When hexagonal rhenium(10-11) on orthorhombic InGaN2(010) [wurtzite (10-10)] is calculated with r2SCAN+rVV10 with HSE06 band edges (remark: this method failed a lab check: a barrier's change between two metals on one substrate), the n-type barrier height is -0.236 eV and the p-type barrier height is 1.83 eV.

We ran r2SCAN+rVV10 with HSE06 band edges on Fm-3m Al(100) on P4/nmm CaHI(001) (remark: this method failed a lab check: a barrier's change between two metals on one substrate) and found that its n-type barrier height is 1.35 eV and its p-type barrier height is 2.56 eV.

When orthorhombic copper diselenide (101) on tetragonal InGaAs2(100) [zincblende (110)], coincidence cell 2 is calculated with r2SCAN+rVV10 with HSE06 band edges (remark: this method failed a lab check: a barrier's change between two metals on one substrate), the n-type barrier height is 0.204 eV and the p-type barrier height is 0.355 eV.

We ran r2SCAN+rVV10 with HSE06 band edges on monolayer PtSe2 on graphite (remark: this method failed a lab check: a barrier's change between two contacts, against spectra) and found that its n-type barrier height is 0.511 eV and its p-type barrier height is 1.23 eV.